Simulation summary

We ran r2SCAN on Nb3Ca2TlO10 [P21/c] and found that its m*_DOS,e is 1.16 m₀, its minimum directional electron effective mass is 0.40 m₀, its splitting between the lowest and next conduction bands at the conduction band minimum is 0.41 eV, its hole density-of-states effective mass is 2.93 m₀, its lowest hole effective mass in any crystal direction is 1.60 m₀ and its effective hole mass m_h* along the direction of largest mass is 2.70 m₀.